DFT results

carbon impurity at the CSL Σ5 (310)[001] symmetric tilt boundary in fcc copper, solute coverage of one atom per 0.81 nm² | r2SCAN (remark: this method missed its lab check) | segregation energy from an interstitial site in bulk Cu (negative if bound) (most stable site): -0.96 eV
H segregant at the N-terminated Cu(111)/WC-type TaN(0001) coincidence interface, Cu replaced by a solute atom 1.8 Å from the interface, coverage one solute per 0.66 nm², 4 and 3 surface cells matched, relative rotation 30°, TaN strained -0.6% and -0.6% | r2SCAN (remark: not checked against measurements; an idealized interface, with no sites tried inside the TaN; the solute relaxes over 1 Å off that site) | segregation energy from an interstitial site in bulk Cu (negative if bound): 0.20 eV
H at the Cu(111)/bilayer graphene coincidence interface, 0.66 nm² per solute atom, 12:13 coincidence of surface unit cells, 16.1° in-plane rotation, strain in graphene of -1.5% and -1.5% | r²SCAN+rVV10 (remark: not checked against measurements; an idealized interface, with no sites tried inside the graphene) | segregation energy from an interstitial site in bulk Cu (negative if bound) (most stable site): -0.68 eV
H at the coincidence interface of Cu(111) with C-terminated 3C-SiC(-1-1-1), substituting on the most compressed Cu site, one solute atom per 0.72 nm², matched at 13:9 surface cells, rotated by 13.9°, SiC strained by -1.4% and -1.4% | r2SCAN (remark: not checked against measurements; an idealized interface, with no sites tried inside the SiC) | segregation energy from an interstitial site in bulk Cu (negative if bound): -0.48 eV
H at the Cu/SiO2 coincidence phase boundary, (111) plane of Cu against the O-terminated (0001) plane of α-quartz SiO2, substitution at the most compressed Cu site, coverage one solute per 0.66 nm², 4 and 1 surface cells matched, relative rotation 0°, SiO2 strained 2.8% and 2.8% | r2SCAN (remark: not checked against measurements; an idealized interface, with no sites tried inside the SiO2; the solute relaxes over 1 Å off that site) | segregation energy from an interstitial site in bulk Cu (negative if bound): 0.78 eV
N at the Cu(111)/β-Si3N4(0001) coincidence interface, interfacial solute density of one atom per 0.50 nm², 9:1 surface cells in coincidence at 0°, Si3N4 side strained by -0.3% and -0.3% | r2SCAN (remark: not checked against measurements; an idealized interface, with no sites tried inside the Si3N4) | segregation energy from an interstitial site in bulk Cu (negative if bound) (most stable site): -1.94 eV
C impurity at the coincidence interface of (111)-oriented Cu and (0001)-oriented Ti, A = 0.66 nm² per solute, coincidence lattice of 4:3 surface meshes, azimuthal rotation 30°, Ti strained by -0.6% and -0.6% | RPBE (remark: not checked against measurements; an idealized interface, with no sites tried inside the Ti; a lower, rearranged form isn't counted) | segregation energy from an interstitial site in bulk Cu (negative if bound) (most stable site): -2.13 eV
C at the coincidence-site-lattice (CSL) interface of Cu(111) and trigonal Ta2N(0001) with Ta termination, lowest-energy interstitial site, 1 solute per 0.72 nm², 13:9 surface-cell coincidence, twist 13.9°, Ta2N strain -1.2% and -1.2% | r2SCAN (remark: not checked against measurements; an idealized interface, with no sites tried inside the Ta2N) | segregation energy from an interstitial site in bulk Cu (negative if bound): -2.02 eV